Simulation summary

Compound; Space group; Theory; Result
54R-zinc monosulfide; -; r2SCAN; "3d orbital population per Zn atom (occupied states) 10; barycentre of the filled part of the Zn 3d band referenced to the valence band edge Ev -6.13 eV; 3p orbital population per S atom (occupied states) 5.2; barycentre of the filled part of the S 3p band referenced to the valence band edge Ev -2.62 eV"
LiAlPo2; I-42d; HSE06; "calculated smallest direct band-gap energy Eg,dir 2.05 eV; calculated band gap including spin-orbit coupling 1.23 eV; calculated minimum direct band gap with spin-orbit coupling 1.23 eV"
rhombohedral intermetallic Sc4CoCu2Al; R-3m, #166; r2SCAN; "average Bader charge of Sc 1.43 e; average Bader charge of Co -1.81 e; average Bader charge of Cu -1.40 e; average Bader charge of Al -1.11 e"
trigonal potassium silver neptunium oxide K3AgNp2O9; P-3m1, #164; r2SCAN; "hull distance 83 meV/atom; cohesive energy of the solid 4.92 eV/atom; volumetric mass density 5.99 g/cm^3; SOC-corrected formation energy -2.318 eV/atom"